DFT (LDA) predicts that TaRuN2 (P-6m2) has a mean density of states in a window of roughly ±0.2 eV centred on EF of 0.911 states/eV per atom and a mean Fermi velocity ⟨vF⟩ of 2.569 10⁵ m/s.
LAK gives the silver tin antimonide Ag6SnSb (Pmm2, No. 25) a mean density of states in a window of roughly ±0.2 eV centred on EF of 0.202 states/eV per atom.